compound; system; method; remark; molecular adsorption energy (negative if bound) [eV]
amorphous Ta2O5 film surface with an areal OH density of 4.7/nm²; "HfCl4 adsorbed on a full inhibitor layer of (dimethylamino)trimethylsilane (bound by SiMe3(NMe2) + H* → SiC3H9* + C2H7N; 3.9 per nm²), less one molecule per cell,, 1.27 nm² of surface per supercell"; rev-vdW-DF2//r2SCAN+rVV10; "not checked against measurements; one patch of a glass that a learned potential made; the slab has a lower form"; -0.60
clean W(110) surface; "Mo(C6H6)2 adsorbed on a full inhibitor layer of butanethiol (bound by BuSH → C4H9* + S* + ½ H2; 2.7 per nm²), 1.48 nm² of surface per supercell"; rev-vdW-DF2//r2SCAN+rVV10; "not checked against measurements; a structure isn't fully relaxed"; -0.68
amorphous SiO2 film surface with an areal OH density of 4.1/nm²; "bis(ethylcyclopentadienyl)ruthenium adsorbed on a full inhibitor layer of butylphosphonic acid (bound by BuPO3H2 + OH* → PC4H10O3* + H2O; 3.4 per nm²), 1.45 nm² of surface per supercell"; optB88-vdW//r2SCAN+rVV10; "not checked against measurements; one patch of a glass that a learned potential made; the slab has a lower form"; -1.16
TiN(100) (clean surface); "Mo(C6H6)2 adsorbed on a full inhibitor layer of aniline (bound by aniline → C6H6N* + ½ H2; 4.5 per nm²), less one molecule per cell,, 1.78 nm² of surface per supercell"; optB88-vdW//r2SCAN+rVV10; "not checked against measurements; a structure isn't fully relaxed"; -0.98